Simulation summary

| compound | case | method | remark | result |
|---|---|---|---|---|
| the aqueous oxidation of the Si-Si bond of SiH2(OH)-Si(SiH3)3 (a cluster model of silicon) by peracetic acid | 3 further explicit waters, etchant at 1 mol/L, multistep oxidation | PBE0-D3(BJ)/SMD//B3LYP-D4 | this method missed its lab check; in ωB97M-V/SMD it lies below a neighboring minimum, so is no barrier from that side | Gibbs energy of the first transition state relative to the separated reactants (Si-O forms and H transfer, 25 °C) 63.6 kJ/mol |
| amorphous In-Ga mixed oxide with a molar In-to-Ga ratio of 1:1 | O atom (neighbours Ga at 1.88 Å (which has 4 O), In at 2.22 Å (5 O), In at 2.23 Å (6 O), In at 2.37 Å (6 O); 3.46 Å from the defect) at an O vacancy (charge +1; the missing O was bonded to 2 In and 1 Ga; nearest metals In at 1.9 Å, In at 2.0 Å, Ga at 2.3 Å, Ga at 3.6 Å and Ga at 3.6 Å) | DFT-r2SCAN | not checked against measurements; a learned potential made the glass; this form is never the stable one in HSE06 | isotropic ¹⁷O hyperfine coupling -45.3 MHz; principal ¹⁷O hyperfine value (smallest in size) -37.3 MHz; principal ¹⁷O hyperfine value (middle in size) -37.5 MHz; principal ¹⁷O hyperfine value (largest in size) -61.2 MHz |